## 3C-silicon carbide in F4̄3m, no. 216, hafnium at the silicon position (Hf(Si)), neutral, 1e20 defects/cm³
HSE06 (partly with r2SCAN force constants) + T-matrix and Boltzmann transport results
remark: the same calculation in r2SCAN missed its lab check; from a small supercell, whose images affect the defect strongly
mean phonon-defect scattering rate from the mass change alone (2 THz): 2.9 ns⁻¹
mean phonon-defect scattering rate from the mass change alone (3 THz): 34 ns⁻¹
mean phonon-defect scattering rate from the mass change alone (4 THz): 520 ns⁻¹
mean phonon-defect scattering rate from the mass change alone (6 THz): 150 ns⁻¹
mean phonon-defect scattering rate from the mass change alone (8 THz): 67 ns⁻¹
mean phonon-defect scattering rate from the mass change alone (12 THz): 63 ns⁻¹